First-principles data

Sn4SrSe5 (Immm, No. 71), uniaxially strained by -3% along [010] / HSE06 hybrid DFT / calculated band gap: 0.36 eV